Calculated properties

P-type carriers in monoclinic La₄N₂S₃ [C2/m] was studied in r2SCAN+SOC, where its highest power factor over relaxation time (with a coefficient of at least 100 microvolt per K, 300 K) equals 9.3 ×10¹⁰ W/(m K² s). Within r2SCAN meta-GGA, Li2SrSiO4 [P3121] is found to have a rms displacement at 298 K (Li, c) of 0.098 Å, a rms displacement at 298 K (Li, perpendicular to c) of 0.101 Å, a rms displacement at 298 K (Sr, c) of 0.073 Å, a rms displacement at 298 K (Sr, perpendicular to c) of 0.080 Å, a rms displacement at 298 K (Si, c) of 0.061 Å and a rms displacement at 298 K (Si, perpendicular to c) of 0.065 Å. orthorhombic Al₂SnO₄ [Ama2] was studied in r2SCAN meta-GGA, where its rms displacement at 298 K (O, a) equals 0.103 Å, its rms displacement at 298 K (O, b) equals 0.102 Å and its rms displacement at 298 K (O, c) equals 0.090 Å. Zn3BeO4 [Pmn21] was studied in r2SCAN meta-GGA, where its rms displacement along one axis at 0 K (Zn) equals 0.042 Å, its rms displacement along one axis at 0 K (Be) equals 0.059 Å and its rms displacement along one axis at 0 K (O) equals 0.052 Å.